First-principles data

hybrid DFT (HSE06) gives Ca2MgS3 (space group P-3m1) a volume of 21.2 Å³/atom.
hybrid DFT (HSE06) gives NaSrGaF6 (space group P312) a calculated widest gap near the Fermi level of 8.525 eV and a calculated gap between filled and empty levels of 8.525 eV.